r2SCAN+rVV10 gives HfCl4 adsorbed on a full inhibitor layer of trichloro(propyl)silane (bound by Si(nPr)Cl3 + H* → SiC3H7Cl2* + HCl; 2.5 per nm²), less one molecule per cell, on OH-terminated amorphous HfO2 (6.7 OH nm⁻²) (A = 1.19 nm² per cell) (remark: one patch of a glass that a learned potential made) a shortest adsorbate–surface Cl–Hf distance (Cl of the adsorbate, Hf of the surface) of 3.02 Å, a shortest adsorbate–surface Hf–O distance (Hf of the adsorbate, O of the surface) of 2.20 Å, a height of the precursor Hf atom above the topmost heavy atom of the undisturbed layer of -3.7 Å and a total Bader charge of the adsorbed molecule of -0.11 e.